DFT results

According to r2SCAN, KLaO$_{6}$Sn$_{2}$ in P4/mmm (remark: doubtful) has an orientationally averaged effective hole mass (harmonic average) of 1.956 m_0.